## cubic CaLa2O4 [Fd-3m, #227], neutral missing La atom, 28-atom supercell
r²SCAN50 results
remark: doubtful
calculated widest DOS gap near the Fermi level E_F: 3.042 eV

## orthorhombic LaCrS3 [Pnma, #62]
PBEsol+DMFT results
largest long-lived d-shell local moment in the paramagnetic state: 3.123 μ_B
maximum short-time (τ = 0) d-shell moment: 3.335 μ_B

## L12 TiPd3, Cd-on-Ti substitution, 1 in every 8 substituted
DFT (r2SCAN) results
substitution energy E_sub: 0.71 eV

## GaB4P4Sb [I-4], neutral H interstitial, 30-atom cell, from the pure elements
DFT (PBEsol) results
E_f: 1.71 eV

## tetragonal ZrPd7As2 [I4/mmm, #139]
DFT (r2SCAN) results
V/N: 16.5 Å³ per atom

## orthorhombic Nb2Pd2SiGe [Pmn2_1, #31]
DFT (PBEsol) results
formation energy: -0.66 eV/atom

## monoclinic Nb2CoSi2(010) slab [C2/m, #12], 3.7 Å thick
DFT (r2SCAN) results
surface energy per unit area: 2.68 J m-2

## rhombohedral Mg4ZrNb3N8 [R-3m, #166], neutral Zr-on-Mg antisite defect (site 1 of 2), 32-atom supercell
DFT (r2SCAN) results
average outward displacement of the defect's nearest neighbors: 0.004 Å
maximum host-atom displacement Δr_max: 0.030 Å

## SrIrCoB2 [I-4m2], (100) surface, 3.7 Å film
DFT (PBEsol) results
calculated band gap E_g: 0.00 eV

## rhombohedral Zr2GaN [R-3m, #166]
DFT (r2SCAN) results
average DOS within approximately ±0.4 eV of the Fermi level: 0.365 states/eV per atom
Voigt–Reuss–Hill shear modulus: 83.85 GPa
Hill-averaged Young's modulus: 212.5 GPa
single-crystal elastic constant C11: 280.6 GPa
single-crystal elastic constant C12: 77.94 GPa
single-crystal elastic constant C13: 104.4 GPa

## tetragonal ZrNi2Al5(100) slab [I4/mmm, #139], 4.0 Å thick
PBEsol+DMFT results
calculated band gap E_g: 0.00 eV

## AuCuGa2O4 [P-6m2]
MACE-MPA-0+D3(BJ) (machine-learned potential) results
Voigt–Reuss–Hill shear modulus: 48.54 GPa
Hill-averaged Young's modulus: 130.2 GPa
single-crystal elastic constant C11: 200.2 GPa
single-crystal elastic constant C12: 79.42 GPa
single-crystal elastic constant C13: 89.63 GPa
single-crystal elastic constant C33: 350.8 GPa